Calculated properties

ordered Hg₀.₂₅Zn₀.₇₅Ba₀.₅Ca₀.₅O₂ (P4/mmm) by DFT (PBEsol) → a 3.953 Å, unit-cell edge length c 15.32 Å, calculated density 6.100 g/cm3, ⟨d_NN⟩ 2.137 Å, distance from mercury to the closest atom in its first coordination shell 2.001 Å, longest Hg–neighbour distance in the first coordination sphere 2.001 Å
YScAl₂O₆ (P-3m1), -1.2% (10-10) biaxial strain by HSE06 hybrid DFT → theoretical min. direct gap 6.071 eV
SnAs (Fm-3m), on the lattice of SnSb by DFT (PBEsol) → bulk modulus B 26 GPa
Pb₂AlTaO₆ (P4/mmm) by r2SCAN meta-GGA → elastic constant C13 122.9 GPa, elastic constant C33 313.8 GPa, elastic constant C44 118.9 GPa, ν_H 0.252, longitudinal sound velocity v_l (polycrystalline) 6.020 km/s, transverse sound velocity v_t of the polycrystalline aggregate 3.466 km/s